Relaxed structures from a DFT study of the reaction B-O-H* + Ti(OMe)4 → B-O-Ti(OMe)3* + MeOH (next cycle's ligand exchange; following O-H* + BCl3 → O-BCl2* + HCl and then O-BCl2* + H2O → O-BCl(OH)* + HCl and then O-BCl(OH)* + H2O → O-B(OH)2* + HCl; the grafted B is bonded to one O of the surface) on α-cristobalite SiO2(101) with 4.9 single silanols per nm²

They can include metastable forms, forms that only their symmetry keeps from distorting, and reference structures, such as a clean host or a free molecule. Many lattices were held, and may come from another functional. Learned potentials proposed many of the starting structures, and made any amorphous part.

A slab (1 B, 3 C, 25 H, 69 O, 32 Si and 1 Ti atoms), relaxed in r2SCAN+rVV10 with the first 40 atoms held:
131
Lattice="12.8567 0 0 -2.0524 12.6918 0 0 0 27.5" pbc="T T F"
H 7.08 2.814 6
H 3.353 5.987 6
H -0.375 9.16 6
H 8.755 12.333 6
H 1.73 0.184 6.474
H 10.859 3.357 6.474
H 7.132 6.53 6.474
H 3.405 9.703 6.474
O 5.86 1.102 7.332
O 2.133 4.275 7.332
O 11.262 7.448 7.332
O 7.535 10.621 7.332
Si 6.589 2.542 7.355
Si 2.862 5.715 7.355
Si -0.866 8.888 7.355
Si 8.264 12.061 7.355
Si 2.254 0.294 7.843
O 9.266 0.518 7.774
Si 11.383 3.467 7.843
O 5.539 3.691 7.774
Si 7.656 6.64 7.843
O 1.812 6.864 7.774
Si 3.929 9.813 7.843
O 10.942 10.037 7.774
O 0 2.816 7.898
O 9.129 5.989 7.898
O 5.402 9.162 7.898
O 1.675 12.335 7.898
Si 5.232 0.017 8.345
O 2.383 1.84 8.29
Si 1.505 3.19 8.345
O 11.512 5.013 8.29
Si 10.634 6.363 8.345
O 7.785 8.186 8.29
Si 6.907 9.536 8.345
O 4.058 11.358 8.29
O 7.806 2.577 8.414
O 4.078 5.75 8.414
O 0.351 8.923 8.414
O 9.48 12.096 8.414
Si 9.109 1.722 8.849
O 10.409 2.679 8.863
Si 5.378 4.893 8.851
O 6.679 5.85 8.866
Si 1.648 8.062 8.851
O 2.953 9.018 8.869
Si 10.776 11.238 8.853
O -0.772 12.188 8.867
O 5.253 0.63 9.842
O 1.548 3.842 9.817
O 10.676 7.022 9.816
O 6.904 10.155 9.837
O 8.941 1.158 10.35
O 5.192 4.313 10.349
O 1.443 7.446 10.332
O 10.536 10.678 10.348
O 0.148 2.135 11.222
O 9.179 5.378 11.194
Si 9.992 6.777 11.25
Si 4.621 0.403 11.31
Si 0.889 3.574 11.258
Si 6.267 9.972 11.307
O 1.75 11.697 11.313
O 5.443 8.571 11.35
O 3.61 1.624 11.644
O -0.162 4.753 11.592
O 8.989 7.99 11.59
O 5.294 11.213 11.638
Si 9.441 1.412 11.87
Si 5.686 4.535 11.876
Si 1.911 7.659 11.866
Si 11.056 10.856 11.872
O -0.336 10.202 12.009
O 10.905 0.782 12.117
O 7.159 3.928 12.119
O 3.384 7.04 12.11
O 9.579 2.986 12.213
O 5.792 6.108 12.238
O 2.029 9.226 12.207
Si 8.702 4.333 12.343
O -1.648 12.414 12.279
O 5.774 0.419 12.441
Si 12.458 1.118 12.37
O 2.052 3.625 12.383
O 11.145 6.75 12.386
Si 4.913 7.452 12.389
O 7.45 9.965 12.405
Si 1.189 10.593 12.354
Si -0.398 5.874 12.739
O 8.377 0.695 12.836
Si 3.371 2.767 12.763
O 4.646 3.76 12.845
O 0.874 6.873 12.831
Si 8.758 9.087 12.764
Si 5.104 12.331 12.81
O 10.032 10.082 12.855
O -0.17 1.832 13.821
O 8.919 5.031 13.803
O 5.035 8.016 13.925
O 1.301 11.197 13.854
H 0.726 1.762 14.182
O 2.996 2.12 14.211
H 9.821 4.981 14.154
O -0.737 5.138 14.153
O 8.433 8.34 14.17
H -0.433 4.226 14.254
H 8.697 7.415 14.252
H 5.911 8.253 14.275
O 5.049 11.686 14.28
H 2.745 5.445 14.423
H 4.38 10.991 14.442
H 3.51 1.378 14.546
O 3.056 9.926 14.838
B 1.998 10.781 14.968
H 4.405 5.462 15.071
C 3.351 5.634 15.315
O 3.142 6.954 15.752
Ti 3.827 8.597 15.928
H 3.053 4.933 16.101
O 1.608 11.301 16.165
O 5.583 8.874 16.276
H 6.57 10.63 16.681
H 2.137 10.903 16.873
C 6.324 9.68 17.166
H 7.253 9.165 17.429
O 3.064 9.135 17.487
H 1.906 7.516 18.057
H 5.748 9.878 18.078
C 2.163 8.528 18.39
H 1.245 9.122 18.456
H 2.619 8.478 19.384

A slab (1 B, 3 C, 25 H, 69 O, 32 Si and 1 Ti atoms), relaxed in r2SCAN+rVV10 with the first 40 atoms held:
131
Lattice="12.8567 0 0 -2.0524 12.6918 0 0 0 27.5" pbc="T T F"
H 7.08 2.814 6
H 3.353 5.987 6
H -0.375 9.16 6
H 8.755 12.333 6
H 1.73 0.184 6.474
H 10.859 3.357 6.474
H 7.132 6.53 6.474
H 3.405 9.703 6.474
O 5.86 1.102 7.332
O 2.133 4.275 7.332
O 11.262 7.448 7.332
O 7.535 10.621 7.332
Si 6.589 2.542 7.355
Si 2.862 5.715 7.355
Si -0.866 8.888 7.355
Si 8.264 12.061 7.355
Si 2.254 0.294 7.843
O 9.266 0.518 7.774
Si 11.383 3.467 7.843
O 5.539 3.691 7.774
Si 7.656 6.64 7.843
O 1.812 6.864 7.774
Si 3.929 9.813 7.843
O 10.942 10.037 7.774
O 0 2.816 7.898
O 9.129 5.989 7.898
O 5.402 9.162 7.898
O 1.675 12.335 7.898
Si 5.232 0.017 8.345
O 2.383 1.84 8.29
Si 1.505 3.19 8.345
O 11.512 5.013 8.29
Si 10.634 6.363 8.345
O 7.785 8.186 8.29
Si 6.907 9.536 8.345
O 4.058 11.358 8.29
O 7.806 2.577 8.414
O 4.078 5.75 8.414
O 0.351 8.923 8.414
O 9.48 12.096 8.414
Si 9.111 1.723 8.846
Si 1.646 8.063 8.849
Si 10.773 11.237 8.85
O 10.41 2.68 8.863
Si 5.378 4.893 8.856
O 6.68 5.848 8.866
O 2.954 9.015 8.87
O -0.772 12.184 8.868
O 1.555 3.831 9.822
O 10.686 7.014 9.818
O 6.919 10.149 9.84
O 5.263 0.612 9.853
O 8.953 1.154 10.345
O 1.406 7.466 10.331
O 10.504 10.668 10.335
O 5.187 4.334 10.363
O 0.187 2.074 11.206
O 9.205 5.329 11.17
Si 10.011 6.732 11.248
Si 4.637 0.332 11.317
Si 0.915 3.52 11.264
O 5.488 8.5 11.3
Si 6.294 9.912 11.309
O 1.788 11.611 11.268
O -0.154 4.678 11.618
O 8.995 7.927 11.606
O 3.621 1.536 11.686
O 5.312 11.133 11.681
Si 9.46 1.391 11.864
Si 5.679 4.514 11.897
Si 1.904 7.625 11.859
O -0.342 10.139 11.921
Si 11.05 10.812 11.85
O 3.384 7.001 12.015
O 10.925 0.763 12.112
O 7.163 3.918 12.107
O 9.583 2.96 12.235
Si 8.707 4.31 12.333
O 5.769 6.076 12.325
O 2.027 9.178 12.281
Si 1.164 10.541 12.313
O -1.638 12.359 12.283
Si 12.484 1.075 12.363
O 2.079 3.558 12.386
O 11.163 6.691 12.384
Si 4.893 7.434 12.363
O 7.467 9.891 12.419
O 5.779 0.314 12.464
Si -0.385 5.816 12.747
O 8.393 0.66 12.813
Si 3.388 2.692 12.798
O 0.889 6.811 12.82
Si 8.782 9.025 12.78
O 10.049 10.031 12.848
Si 5.139 12.277 12.826
O 4.662 3.693 12.851
O -0.132 1.793 13.81
O 8.918 5.033 13.784
O 1.18 11.214 13.784
O 4.895 8.104 13.855
H 0.776 1.748 14.15
H 9.818 4.983 14.141
O 3.008 2.071 14.246
O -0.714 5.1 14.174
H 8.667 7.331 14.227
O 8.515 8.285 14.199
H -0.432 4.18 14.266
H 2.514 5.494 14.35
H 5.729 8.336 14.297
O 5.152 11.689 14.324
H 3.492 1.317 14.633
H 4.463 11.043 14.567
B 2.101 11.253 14.793
H 4.178 5.63 14.966
O 2.974 10.248 15.034
C 3.121 5.775 15.215
O 2.103 12.434 15.51
O 2.859 7.116 15.556
Ti 3.605 8.701 15.927
H 2.864 5.122 16.056
O 5.388 8.865 16.232
H 2.793 12.449 16.181
H 6.463 10.522 16.798
C 6.172 9.542 17.191
H 7.077 8.961 17.39
O 2.95 8.994 17.57
H 1.637 7.441 17.942
H 5.613 9.675 18.124
C 2.053 8.331 18.428
H 1.235 9.008 18.696
H 2.573 8.032 19.344

A slab (1 B, 3 C, 25 H, 69 O, 32 Si and 1 Ti atoms), relaxed in r2SCAN+rVV10 with the first 40 atoms held:
131
Lattice="12.8567 0 0 -2.0524 12.6918 0 0 0 27.5" pbc="T T F"
H 7.08 2.814 6
H 3.353 5.987 6
H -0.375 9.16 6
H 8.755 12.333 6
H 1.73 0.184 6.474
H 10.859 3.357 6.474
H 7.132 6.53 6.474
H 3.405 9.703 6.474
O 5.86 1.102 7.332
O 2.133 4.275 7.332
O 11.262 7.448 7.332
O 7.535 10.621 7.332
Si 6.589 2.542 7.355
Si 2.862 5.715 7.355
Si -0.866 8.888 7.355
Si 8.264 12.061 7.355
Si 2.254 0.294 7.843
O 9.266 0.518 7.774
Si 11.383 3.467 7.843
O 5.539 3.691 7.774
Si 7.656 6.64 7.843
O 1.812 6.864 7.774
Si 3.929 9.813 7.843
O 10.942 10.037 7.774
O 0 2.816 7.898
O 9.129 5.989 7.898
O 5.402 9.162 7.898
O 1.675 12.335 7.898
Si 5.232 0.017 8.345
O 2.383 1.84 8.29
Si 1.505 3.19 8.345
O 11.512 5.013 8.29
Si 10.634 6.363 8.345
O 7.785 8.186 8.29
Si 6.907 9.536 8.345
O 4.058 11.358 8.29
O 7.806 2.577 8.414
O 4.078 5.75 8.414
O 0.351 8.923 8.414
O 9.48 12.096 8.414
Si 9.111 1.723 8.846
Si 1.646 8.063 8.849
Si 10.774 11.237 8.85
O 10.41 2.681 8.864
Si 5.378 4.893 8.856
O 6.681 5.848 8.866
O 2.954 9.015 8.87
O -0.772 12.184 8.869
O 1.556 3.83 9.823
O 10.686 7.015 9.818
O 6.92 10.15 9.841
O 5.264 0.611 9.853
O 8.954 1.154 10.345
O 1.405 7.466 10.33
O 10.503 10.669 10.336
O 5.188 4.334 10.363
O 0.187 2.074 11.206
O 9.204 5.331 11.171
Si 10.011 6.733 11.248
Si 4.638 0.332 11.317
Si 0.916 3.519 11.265
O 5.486 8.501 11.299
Si 6.295 9.912 11.309
O 1.788 11.611 11.271
O -0.153 4.678 11.618
O 8.995 7.929 11.606
O 3.624 1.537 11.685
O 5.314 11.135 11.681
Si 9.46 1.393 11.864
Si 5.679 4.515 11.898
Si 1.903 7.625 11.859
O -0.344 10.139 11.922
Si 11.05 10.813 11.85
O 3.383 7.002 12.016
O 10.924 0.764 12.114
O 7.163 3.919 12.11
O 9.584 2.962 12.234
Si 8.708 4.311 12.333
O 5.769 6.078 12.323
O 2.024 9.178 12.281
Si 1.163 10.541 12.315
O -1.638 12.36 12.284
Si 12.484 1.076 12.363
O 2.079 3.555 12.388
O 11.163 6.691 12.383
Si 4.893 7.435 12.361
O 7.466 9.891 12.42
O 5.781 0.314 12.465
Si -0.385 5.816 12.747
O 8.393 0.664 12.814
Si 3.389 2.691 12.799
O 0.889 6.81 12.821
Si 8.782 9.026 12.781
O 10.048 10.033 12.849
Si 5.142 12.279 12.826
O 4.662 3.695 12.851
O -0.133 1.793 13.811
O 8.92 5.033 13.785
O 1.178 11.21 13.788
O 4.896 8.105 13.854
H 9.821 4.986 14.138
H 0.775 1.748 14.151
O 3.014 2.068 14.247
O -0.716 5.1 14.174
H 8.666 7.331 14.226
O 8.518 8.286 14.2
H -0.431 4.181 14.267
H 2.547 5.495 14.324
H 5.732 8.33 14.295
O 5.158 11.691 14.324
H 3.503 1.316 14.63
H 4.477 11.034 14.562
B 2.117 11.252 14.781
H 4.199 5.629 14.978
O 2.983 10.241 15.018
C 3.136 5.77 15.204
O 2.144 12.441 15.486
O 2.865 7.108 15.551
Ti 3.604 8.696 15.922
H 2.862 5.109 16.034
H 2.857 12.463 16.131
O 5.386 8.851 16.236
H 6.524 10.467 16.792
C 6.176 9.512 17.2
H 7.047 8.894 17.437
O 2.94 8.999 17.558
H 1.584 7.479 17.907
H 5.6 9.694 18.114
C 2.002 8.366 18.395
H 1.19 9.063 18.629
H 2.486 8.068 19.331

A slab (1 B, 3 C, 25 H, 69 O, 32 Si and 1 Ti atoms), relaxed in r2SCAN+rVV10 with the first 40 atoms held:
131
Lattice="12.8567 0 0 -2.0524 12.6918 0 0 0 27.5" pbc="T T F"
H 7.08 2.814 6
H 3.353 5.987 6
H -0.375 9.16 6
H 8.755 12.333 6
H 1.73 0.184 6.474
H 10.859 3.357 6.474
H 7.132 6.53 6.474
H 3.405 9.703 6.474
O 5.86 1.102 7.332
O 2.133 4.275 7.332
O 11.262 7.448 7.332
O 7.535 10.621 7.332
Si 6.589 2.542 7.355
Si 2.862 5.715 7.355
Si -0.866 8.888 7.355
Si 8.264 12.061 7.355
Si 2.254 0.294 7.843
O 9.266 0.518 7.774
Si 11.383 3.467 7.843
O 5.539 3.691 7.774
Si 7.656 6.64 7.843
O 1.812 6.864 7.774
Si 3.929 9.813 7.843
O 10.942 10.037 7.774
O 0 2.816 7.898
O 9.129 5.989 7.898
O 5.402 9.162 7.898
O 1.675 12.335 7.898
Si 5.232 0.017 8.345
O 2.383 1.84 8.29
Si 1.505 3.19 8.345
O 11.512 5.013 8.29
Si 10.634 6.363 8.345
O 7.785 8.186 8.29
Si 6.907 9.536 8.345
O 4.058 11.358 8.29
O 7.806 2.577 8.414
O 4.078 5.75 8.414
O 0.351 8.923 8.414
O 9.48 12.096 8.414
Si 9.11 1.722 8.848
Si 1.645 8.063 8.849
Si 10.776 11.238 8.849
O 10.41 2.679 8.864
Si 5.377 4.892 8.857
O 6.68 5.848 8.866
O 2.954 9.013 8.87
O -0.772 12.187 8.868
O 5.258 0.631 9.84
O 1.558 3.829 9.824
O 10.686 7.012 9.818
O 6.918 10.15 9.845
O 8.949 1.151 10.348
O 1.393 7.468 10.329
O 10.526 10.664 10.336
O 5.189 4.329 10.362
O 0.185 2.081 11.21
O 9.228 5.31 11.175
Si 4.639 0.352 11.306
Si 0.92 3.524 11.268
Si 10.019 6.721 11.25
O 5.499 8.479 11.286
Si 6.297 9.893 11.313
O 1.823 11.612 11.269
O -0.146 4.687 11.619
O 8.993 7.911 11.607
O 3.605 1.538 11.675
O 5.307 11.099 11.72
Si 9.461 1.371 11.869
Si 5.679 4.507 11.897
Si 1.91 7.622 11.852
O -0.313 10.156 11.943
Si 11.074 10.814 11.85
O 3.383 6.978 11.984
O 10.932 0.753 12.105
O 7.166 3.914 12.104
O 9.572 2.936 12.256
Si 8.711 4.298 12.337
O 5.767 6.067 12.327
O 2.051 9.173 12.275
Si 1.204 10.545 12.322
O -1.627 12.363 12.283
O 5.812 0.384 12.416
Si 12.488 1.074 12.362
O 2.077 3.558 12.396
O 11.173 6.699 12.383
Si 4.886 7.421 12.351
O 7.465 9.867 12.435
Si -0.376 5.822 12.75
O 8.418 0.605 12.822
Si 3.386 2.687 12.8
O 0.9 6.817 12.83
Si 8.8 9.015 12.777
O 10.059 10.03 12.834
Si 5.111 12.278 12.823
O 4.665 3.683 12.851
O -0.137 1.783 13.815
O 8.922 5.029 13.785
O 4.862 8.1 13.833
O 1.26 11.22 13.784
H 9.821 4.98 14.142
H 0.772 1.74 14.155
O 3.017 2.051 14.243
O -0.715 5.108 14.175
H 8.677 7.321 14.222
O 8.571 8.282 14.207
H 5.677 8.468 14.22
H -0.412 4.197 14.283
O 4.888 11.738 14.32
H 3.517 1.303 14.623
H 5.304 10.931 14.685
H 2.516 6.036 14.793
B 2.078 11.222 14.881
H 4.249 5.692 15.036
O 2.683 10.106 15.34
C 3.321 5.99 15.535
O 2.165 12.456 15.498
O 5.631 9.557 15.783
Ti 3.884 8.965 16.124
O 3.478 7.234 16.168
H 2.854 12.477 16.169
H 3.066 5.236 16.286
H 7.585 9.334 16.392
H 6.956 10.996 16.444
C 6.709 9.944 16.624
H 6.441 9.815 17.678
O 3.776 9.446 17.853
H 4.414 11.426 17.924
H 2.69 11.14 18.305
C 3.705 10.738 18.408
H 3.953 10.687 19.473
